According to DFT-r2SCAN, marcasite-type RuN₂(101) surface (N-terminated, with Ru beneath) has a surface formation energy of 1.19 J/m2. At the DFT-r2SCAN level, ZrMo₂O₈(111̄) surface (C2/c, #15) (terminated by 2 O, with O beneath) shows a surface formation energy of 0.62 J/m2. According to DFT-r2SCAN, Mo₂N(001) surface (Pbcn, #60) (Mo-terminated, with N beneath) has a surface formation energy of 2.59 J/m2. At the DFT-r2SCAN level, Ba₃Zn₅In₂O₁₁(100) surface (F4̄3m, #216) (terminated by half a layer of Zn, with Ba beneath) shows a surface formation energy of 1.42 J/m2. According to DFT-r2SCAN, KNd₂CuS₄(001) surface (Cmcm, #63) (terminated by half a layer of KCuS, with S beneath) has a surface formation energy of 0.54 J/m2. According to DFT-r2SCAN, Cu₂ZnSiTe₂S₂(100) surface (C2, #5) (terminated by half a layer of Cu, with Te beneath) has a surface formation energy of 0.36 J/m2. According to DFT-r2SCAN, TiCrAs₂(101̄0) surface (P3̄m1, #164) (As-terminated, with Cr beneath) has a surface formation energy of 1.23 J/m2. At the DFT-r2SCAN level, Sc₃CoIn₂(101) surface (P4/mmm, #123) (Sc-terminated, with In beneath) shows a surface formation energy of 1.54 J/m2. According to DFT-r2SCAN, VAu₄(110) surface (I4/m, #87) (Au-terminated, with Au and V beneath) has a surface formation energy of 1.22 J/m2. According to DFT-r2SCAN, MnP-type FeP(101) surface (P-terminated, with P and 2 Fe beneath) has a surface formation energy of 1.77 J/m2. At the DFT-r2SCAN level, the (110) surface of beta-PtO2 (Pnnm) (ending in O over O and 2 Pt) shows a surface formation energy of 1.48 J/m2. According to DFT-r2SCAN, KBiP₂S₆(100) surface (P2₁, #4) (S-terminated, with S beneath) has a surface formation energy of 0.19 J/m2. According to DFT-r2SCAN, Y₅Ir₂(110) surface (C2/c, #15) (Y-terminated, with Ir beneath) has a surface formation energy of 1.23 J/m2. According to DFT-r2SCAN, Sr₅Ga₆O₁₄(101) surface (P2₁/c, #14) (terminated by half a layer of O, with half a layer of O and O beneath) has a surface formation energy of 0.97 J/m2. At the DFT-r2SCAN level, TmBe₁₃(100) surface (Fm3̄c, #226) (terminated by half a layer of Tm, with 2 Be beneath) shows a surface formation energy of 2.36 J/m2. At the r2SCAN+U level, a (110) slab of johannsenite (CaMnSi₂O₆) (O-terminated, with Mn beneath) shows a surface formation energy of 0.86 J/m2.